Simulation summary

amorphous Ga-Zn oxide (Ga:Zn = 1:1), O atom (bonded to 2 Ga and 1 Zn; 2.72 Å from the defect) at an O vacancy holding two H (charge 0; as two H on metals; the missing O was bonded to 2 Ga and 1 Zn; nearest metals Ga at 1.7 Å, Ga at 2.0 Å, Zn at 2.4 Å, Zn at 3.0 Å and Zn at 3.3 Å)
functional: HSE06 on r2SCAN geometries
remark: such values missed their lab check; a learned potential made the glass
oxygen-17 quadrupolar coupling C_Q: 4.79 MHz

a-Ga₂O₃, O atom (bonded to 3 Ga at 1.85 to 1.93 Å) (the higher in coupling of 2 such), defect-free quenched configuration #6
functional: r2SCAN with semicore states
remark: such values missed their lab check; a learned potential made the glass
oxygen-17 quadrupolar coupling C_Q: 5.15 MHz